| formula | system | method | remark | result |
|---|---|---|---|---|
| gas-phase oxidative-addition pathway from MoI4 + CH4 to MoH(CH3)I4 | - | ωB97M-V//ωB97X-D3(BJ) | this method missed its lab check on activation energies | 298 K activation enthalpy for the singlet channel measured from the separated-reactant asymptote 215.1 kJ mol⁻¹ |
| the gas-phase protolysis Hf(N(CH3)2)3Cp + HI → Hf(N(CH3)2)3I + CpH | - | ωB97M-V//ωB97X-D3(BJ) | this method missed its lab check on activation energies; a far lower saddle may exist | 298 K activation enthalpy for the singlet channel measured from the separated-reactant asymptote 114.2 kJ mol⁻¹ |
| gas-phase oxidative addition RhCp + HF → RhHCpF | - | PBE0-D3(BJ)//ωB97X-D3(BJ) | the same calculation in ωB97M-V missed its lab check on activation energies | ΔH‡(298 K) relative to separated reactants on the triplet surface 36.3 kJ mol⁻¹ |
| gas-phase insertion WH2Cp2 + SiF2 → WH(SiHF2)Cp2 | - | ωB97M-V//ωB97X-D3(BJ) | this method missed its lab check on activation energies | 298 K activation enthalpy for the singlet channel measured from the separated-reactant asymptote 107.5 kJ mol⁻¹ |
| WF6 + HBr → WBrF5 + HF (gas-phase protonolysis) | - | r2SCAN-D4//ωB97X-D3(BJ) | the same calculation in ωB97M-V missed its lab check on activation energies; part of the path wasn't followed, so the barrier may be higher | 298 K activation enthalpy for the singlet channel measured from the separated-reactant asymptote 93.9 kJ mol⁻¹ |
| the gas-phase protolysis TaHF4 + H2 → TaH2F3 + HF | - | PBE0-D3(BJ)//ωB97X-D3(BJ) | the same calculation in ωB97M-V missed its lab check on activation energies; the saddle lies below the separated products | 298 K activation enthalpy for the singlet channel measured from the separated-reactant asymptote 148.2 kJ mol⁻¹ |
| the gas-phase oxidative addition RhCl3 + H2S → RhH(SH)Cl3 | - | r2SCAN-D4//ωB97X-D3(BJ) | the same calculation in ωB97M-V missed its lab check on activation energies; a ground state's spin is unsure | 298 K activation enthalpy for the singlet channel measured from the separated-reactant asymptote -20.3 kJ mol⁻¹ |
| SiH(CH3)2(NH2) + NH3 → SiH(CH3)(NH2)2 + CH4 (gas-phase protonolysis) | - | ωB97M-V//ωB97X-D3(BJ) | this method missed its lab check on activation energies | 298 K activation enthalpy for the singlet channel measured from the separated-reactant asymptote 181.2 kJ mol⁻¹ |
| the gas-phase abstraction Co(EtCp)2 + H → Co(cyclo[C(CH2CH2)CHCHCHCH])(EtCp) + H2 | - | r2SCAN-D4//ωB97X-D3(BJ) | the same calculation in ωB97M-V missed its lab check on activation energies | ΔH‡(298 K) relative to separated reactants on the triplet surface 10.1 kJ mol⁻¹ |
| gas-phase ligand exchange Ti(N(CH3)2)3Cp + Al(CH3)3 → Ti(N(CH3)2)2(CH3)Cp + Al(N(CH3)2)(CH3)2 | - | PBE0-D3(BJ)//ωB97X-D3(BJ) | not checked against measurements; the saddle lies below the separated products | 298 K activation enthalpy for the singlet channel measured from the separated-reactant asymptote -4.8 kJ mol⁻¹ |
| gas-phase protolysis Co(EtCp)2 + HI → Co(EtCp)I + EtCpH | EtCpH: 1-ethylcyclopentadiene | ωB97M-V//ωB97X-D3(BJ) | this method missed its lab check on activation energies | enthalpic barrier on the quartet potential energy surface at 298 K with respect to infinitely separated reactants 63.4 kJ mol⁻¹ |
| Sn(CH3O)(CH3)3 + CH3OH → Sn(CH3O)2(CH3)2 + CH4 (gas-phase protonolysis) | - | PBE0-D3(BJ)//ωB97X-D3(BJ) | the same calculation in ωB97M-V missed its lab check on activation energies | 298 K activation enthalpy for the singlet channel measured from the separated-reactant asymptote 103.5 kJ mol⁻¹ |
| the gas-phase ligand exchange Cu(iPr-amd) + SiH2Cl2 → CuH + SiHCl2N(C(CH3)(NCH(CH3)2))(CH(CH3)2) | iPr-amd: N,N'-diisopropylacetamidinate | PBE0-D3(BJ)//ωB97X-D3(BJ) | not checked against measurements | 298 K activation enthalpy for the singlet channel measured from the separated-reactant asymptote -17.9 kJ mol⁻¹ |
| protolysis of Zr(N(CH3)2)4 by CH3OH in the gas phase, giving Zr(N(CH3)2)3(CH3O) and HN(CH3)2 | - | PW6B95-D3(BJ)//ωB97X-D3(BJ) | the same calculation in ωB97M-V missed its lab check on activation energies | 298 K activation enthalpy for the singlet channel measured from the separated-reactant asymptote -35.1 kJ mol⁻¹ |
| gas-phase ligand exchange GaF3 + Si(CH3)3(N(CH3)2) → Ga(N(CH3)2)F2 + SiF(CH3)3 | - | r2SCAN-D4//ωB97X-D3(BJ) | not checked against measurements; the saddle lies below the separated products | 298 K activation enthalpy for the singlet channel measured from the separated-reactant asymptote -79.5 kJ mol⁻¹ |
| gas-phase formation of Rh(CH3)(CO)4 and GaH(CH3)2 from RhH(CO)4 and Ga(CH3)3 via ligand exchange | - | PBE0-D3(BJ)//ωB97X-D3(BJ) | not checked against measurements; a far lower saddle may exist | 298 K activation enthalpy for the singlet channel measured from the separated-reactant asymptote 170.8 kJ mol⁻¹ |